DFT results

compound & case & functional & remark & dopant scattering strength for electrons 0.40 eV from the band edge at scattering vector 0.79 Å⁻¹, as rms matrix element times cell volume [eV Å³] \\
\hline
Pb-substituted 4H-SiC (P63mc, 2.78% of C atoms replaced, dopant density 1.3×10²¹ cm⁻³) & neutral dopants periodically arranged on hexagonal sites (4 Si neighbors, symmetry 3m), undoped lattice constants from r2SCAN, SOC omitted & TASK on r²SCAN geometries & not checked against measurements; another form is close in energy, and other methods may prefer it & 94 \\